compound  symmetry  case  theory  result
Tl₃Al₉N₂  P3̄m1, No. 164  -  HSEsol  DOS near E_F (about ±0.4 eV) 0.299 states/eV per atom
W2Mo2P5As3  Cm  at 1.5 GPa  r²SCAN  DOS near E_F (about ±0.4 eV) 0.191 states/eV per atom
ZnPtCoTi  I4̄m2, No. 119  -  r²SCAN  DOS near E_F (about ±0.4 eV) 0.325 states/eV per atom; maximum atom-resolved spin moment 1.519 μ_B
TaZrSrBaO₆  P4/nmm, No. 129  -  HISS+SOC  DOS near E_F (about ±0.4 eV) 0.177 states/eV per atom